Calculated properties

With DFT-PBEsol, we obtain for InAlZnS₂Te₂ in C2 an enthalpy of formation of -0.56 eV per atom.

With DFT-r2SCAN, we obtain for InNi₂PdSb in P3m1 a lattice constant a of 4.200 angstrom, a c-axis length of 5.351 angstrom, a ρ of 9.350 g/cm³ and a mean nearest-neighbor separation of 2.559 angstrom.

Calculations on Fe2Ir5Ni2Si in P4/mmm with DFT-PBEsol yield a calculated energy band gap of 0.00 eV.

With DFT-HSE06, we obtain for CsSe₃ in P-1 (+2.4% axial strain along [001] at fixed cross-section) a calculated lowest direct bandgap of 1.873 eV.

Calculations on Nb₅Ta₄ in P-3m1 with DFT-HSE06 yield a density of states within about 0.2 eV of the Fermi energy of 1.097 states/eV per atom.

With r2SCAN-L, we obtain for AuPd₂Ba₄ in R-3m (cell parameters taken from Ca₄Pd₂Au) a density of states within about 0.2 eV of the Fermi energy of 0.352 states/eV per atom.

With DFT-HSE06, we obtain for Sc₂Y₅LaO₁₂ in P1 (at 3 GPa) a photon energy at which the absorption coefficient reaches 10 μm⁻¹ of 6.485 eV, an optical reflectance for 589 nm light of 10.20 %, a refractive index at 589 nm of 1.938, an extinction coefficient κ (λ = 589 nm) of 0.000, a refractive index at 193 nm of 2.624 and an extinction coefficient κ (λ = 193 nm) of 0.100.

With DFT-PBEsol, we obtain for AlInNa₂S₄ in I-4 (remark: without LO-TO splitting) an ω_max(Γ) of 443 1/cm.